First-principles data

r2SCAN-L predicts that TaS2 in R-3m has an electronic density of states near the Fermi level (within about 0.4 eV) of 0.476 states/eV per atom.
optPBE-vdW predicts that a neutral vacant Ti site in Ti2MnFe in Fm-3m, No. 225 (supercell size: 32 atoms) has an electronic density of states near the Fermi level (within about 0.4 eV) of 0.865 states/eV per atom, a spin polarization near EF of -26.01 %, a total spin magnetic moment of the cell of 9.289 μB and a max. atomic spin moment ms of 2.051 μB.
HSE12s gives a neutral vacant Al site in Hf4ZnAlN2 in P-6m2, No. 187 (supercell size: 32 atoms) an electronic density of states near the Fermi level (within about 0.4 eV) of 0.353 states/eV per atom.
BLYP predicts that MgAg2TeSe4 in Imma, No. 74 has an electronic density of states near the Fermi level (within about 0.4 eV) of 0.344 states/eV per atom.